r²SCAN run on Li4TiCO6 (C2), -3% biaxial strain in the (001) plane, other dimensions held finished: average nearest-neighbor distance = 1.642 angstrom, min. O–1NN distance = 1.268 angstrom, longest O–X distance (X = first-shell neighbor) = 1.926 angstrom